Simulation summary

Calculations on Ca1 Se1 Sn1 Te1 [No. 25] (with the lattice vectors of SrSnSeTe) with LAK yield a calculated band gap of 0.60 eV.

Calculations on Ba8Ge2AsP [I4/mmm] with mBEEF yield an electronic density of states near the Fermi level (within about 0.4 eV) of 0.505 states/eV per atom.

With GGA-PBEsol, we obtain for Hf1 N3 Ti1 V1 [No. 44] an electronic density of states near the Fermi level (within about 0.2 eV) of 0.522 states/eV per atom, a VRH shear modulus G of 157.0 GPa, a polycrystalline Young's modulus (Hill) of 398.7 GPa, a νH of 0.270, a polycrystalline longitudinal sound velocity of 7.442 km/s and a speed of sound (shear waves, polycrystal) of 4.180 km/s.

Calculations on Bi1 Li1 Sr1 [No. 194] with GGA-PBEsol (remark: doubtful) yield a static dielectric constant κ of 32.7.

With HSE, we obtain for ordered Mg0.25Hg0.5Zn0.25Te [No. 160] a calculated band gap of 0.74 eV.

Calculations on Ta3Mn [Cmmm] (on the lattice of W3Mn) with HSE03 yield a calculated band gap of 0.00 eV.

With r²SCAN, we obtain for PdPt3S4 [C2/m] a ΔHf of -0.20 eV per atom.

Calculations on Ni2 Rh1 Sc1 [No. 123] with r²SCAN+rVV10 yield a ΔHf of -0.48 eV per atom.

With PET-OMAD-S (machine-learned potential), we obtain for Hg1 Te3 Zn2 [No. 156] (remark: without LO-TO splitting) a highest Γ-point phonon frequency of 184 cm^-1.

Calculations on Hf1 Mg1 Sc1 [No. 156] with GGA-PBEsol yield a C13 of 20.70 GPa, a C33 of 146.3 GPa, a C44 of 29.20 GPa, a direction-averaged ωp of 2.477 eV, an unscreened plasma energy in the basal plane of 2.683 eV and a ħω_p,c of 2.001 eV.

With r²SCAN, we obtain for Co1 Ni1 Si3 V1 [No. 24] a ρ_calc of 5.394 g/cm3, a mean nearest-neighbour distance of 2.314 Å, a lattice constant a of 5.368 Å, a lattice constant b of 5.378 Å, a c of 10.78 Å and an average distance d_avg from Co to the 8 nearest atoms of 2.317 Å.

Calculations on BeGaAlSe4 [I-4] (+1.6% biaxial strain in the (001) plane, other dimensions held) with HSE (remark: without LO-TO splitting) yield a highest Γ-point phonon frequency of 479 cm^-1.

Calculations on Pd2B [Pnnm] (+2% uniaxial strain along [001]) with HSEsol yield a calculated band gap of 0.00 eV.

With HSE06+BSE, we obtain for C3 Lu2 N6 [No. 155] (remark: doubtful) an Eb^exc of the direct-exciton ground state of 0.857 eV, a photon energy of the first optically allowed exciton resonance of 4.143 eV and a refractive index at 589 nm including excitonic effects of 2.103.

With r²SCAN, we obtain for Au1 Mg1 Zn2 [No. 119] a Debye temperature from elastic constants of 226.4 K.

With r²SCAN, we obtain for ordered In0.2Sc0.2Al0.6N [No. 160] (uniaxially strained by +2.4% along [0001], zero transverse strain) a minimum optical phonon frequency ω_min at the Γ point (imaginary modes negative) of 74.90 cm^-1, a mean clamped-ion dielectric constant of 5.324 and a n∞ (orientational average) of 2.308.

With r²SCAN, we obtain for ordered In0.2Ga0.8P0.6As0.4 [No. 160] a cell volume per atom of 22.3 Å³/atom.

With MACE-MPA-0 (machine-learned potential), we obtain for Al1 N7 Sc5 Y1 [No. 160] a bulk modulus B0 of 191 GPa.

Calculations on F2 Ni1 O2 Sr2 [No. 139] with HSE (remark: doubtful) yield a calculated band gap of 1.81 eV.

Calculations on cuprite Cu2O with DFT-LDA (remark: without LO-TO splitting) yield a highest Γ-point phonon frequency of 690 cm^-1. Measurements on it find a highest zone-centre phonon of 79 meV (Γ4- (Γ15-) mode).

Calculations on SrPd [R-3m] with HSE yield a ΔHf of -0.58 eV per atom.

Calculations on SrThCl6 [R-3] with PET-MAD-S 1.6 (machine-learned potential) yield a ΔHf of -2.63 eV per atom.

Calculations on Al1 P1 [No. 136] with r²SCAN yield a cell volume per atom of 21.5 Å³/atom.

Calculations on ordered Hf0.5Zr0.25Ti0.25O2 [No. 35] (biaxially strained by -1.2% in the (001) plane) with r²SCAN yield a minimum optical phonon frequency ω_min at the Γ point (imaginary modes negative) of 78.41 cm^-1, a mean clamped-ion dielectric constant of 5.044 and a n∞ (orientational average) of 2.246.

Calculations on O3-LiMoO2 (at p = 4 GPa) with r²SCAN (remark: without LO-TO splitting) yield a highest Γ-point phonon frequency of 674 cm^-1.

Calculations on Mg3 O8 V2 [No. 64] with GGA-PBEsol yield a static dielectric constant κ of 9.4. Experiment gives it a static permittivity of 7.9 (ceramic, microwave frequency, sintered at 950 C).

With rVV10, we obtain for S3 Ti1 [No. 63] (biaxially strained by +0.75% in the (010) plane) (remark: without LO-TO splitting) a highest Γ-point phonon frequency of 530 cm^-1. Experiment gives unstrained S3 Ti1 (P21/m) a highest zone-centre phonon of 559 cm⁻¹ (298 K, Ag mode, Raman).

With r²SCAN+D3(BJ), we obtain for Ca2 Rh3 Sb1 [No. 166] (with the lattice vectors of Ca2Rh3As) an electronic density of states near the Fermi level (within about 0.2 eV) of 0.480 states/eV per atom.

With PET-OMAD-S (machine-learned potential), we obtain for Al6 Cu2 Pt1 Rh3 [No. 107] a ΔHf of -0.78 eV per atom.

With DFT-LDA, we obtain for C1 Hf1 N3 Ti3 [No. 221] an electronic density of states near the Fermi level (within about 0.2 eV) of 0.332 states/eV per atom.

Calculations on ScInS3 [P21/m] (on the lattice of ScInSe3) with DD-r²SCANH yield a calculated band gap of 3.31 eV.

Calculations on Al6As5Sb [P3m1] with PET-MAD-S 1.6 (machine-learned potential) yield a ΔHf of -0.53 eV per atom.